Simulation summary

GaN(10-10), with one F on each top Ga and one H on each top N, band of the N-H stretch of hydrogen-bonded NH bonded to three Ga (6 modes per cell), cell area 1.0 nm² by rev-vdW-DF2 → intensity-weighted mean harmonic frequency 3257 cm^-1